crystal  space group  system  functional  remark  theoretical band-gap energy [eV]  expt.
Ag5ScY4  P4/mmm  (110) face, 7.4 Å thin film  GGA-PBEsol  -  0.00  -
BaMnFeP2  -  (100) film, about 8 Å thick, with Co for the outermost Mn  GGA-PBEsol  -  0.00  -
CdSeTe2Zn2  I-4m2  (100) face, 8.6 Å thin film  HSEsol  -  2.09  -
F3OV  P21/c  2D sheet, N = 2 layers  HISS  -  6.42  -
AlBi2Ga  R3m  (11-20) face, 11.2 Å thin film  N12  doubtful: the gap is so narrow that the bands may be crossed or inverted  0.08  -
FeO2Pt  R-3m  (11-20) face, 5.6 Å thin film  HSE  doubtful  0.67  -
Cd2MgSe3  C2  -  GAM  -  0.76  -
GeIn4S3  Pmmn  (001) face, 8.5 Å thin film  HSE  -  0.00  -
Cu2GeSe3  Cmc21  -  HSE  -  0.90  Cu2GeSe3 (diamond type): band gap 0.8 eV
AgBaCuSe2  Cmme  -  HSE  -  1.90  -
HISr  P4/nmm  2D sheet, layer count 1  HISS  -  5.43  -
CuMoO8WY  P1  -  BEEF-vdW  -  1.08  -
AuRu4Sc5  P4/mmm  -  SOGGA  -  0.00  -
RhSb3S8  R-3m  sheet, 1 layer  mBEEF  -  0.00  -
CdHgMg2Se4  P3m1  (11-20) face, 4.3 Å thin film  HSE  -  3.10  -
CuSnSb2  I-42d  (110) surface, 4.3 Å film  r²SCAN  -  0.00  -
Pb3SSeTe  C2/m  (100) surface, 6.5 Å film  HSE  -  0.35  -
F8Mo3O8W  Imm2  -  r²SCAN+rVV10  -  3.08  -
TaPd2  Immm  (100) surface, 7.1 Å film  mBEEF  -  0.00  -
Ag2W5  C2/m  -  HISS  -  0.00  -
SSn  I4/m  (100) face, 11.1 Å thin film  HISS  -  2.04  bulk SSn (orthorhombic): band gap 1.09 eV (indirect, bulk)
AuBaGa2  R-3m  -  HSE  -  0.00  -
SSe2Te2Zn5  I-4m2  (100) face, 6.1 Å thin film  LDA  -  1.57  -
AgNbNi4  F-43m  -  HSE  -  0.00  -
Al2O6PbZr  P-3m1  (11-20) face, 5.2 Å thin film  HISS+SOC  -  3.43  -
RaTe  -  (110)-oriented film, ca. 13 Å thick, outermost radium exchanged for barium  HSE  -  1.99  -
GaInO4Zn  R3m  -  HSE06+D3(BJ)  -  2.96  GaInO4Zn (R-3m): band gap 3.5 eV (single crystal)
Cl6NbRb2  Fm-3m  (111) face, 23.0 Å thin film  PBEsol+DMFT  -  0.00  -
N2NaTa  R-3m  -  HSE  -  2.20  -
Ca3Ni2O6  I4/mmm  -  PBEsol+DMFT  -  0.00  -
pyrite-type N2Si  -  (110) face, 4.7 Å thin film  r²SCAN  -  0.24  -
As4BeSn2Zn  I-4  -  HISS+SOC  -  1.35  -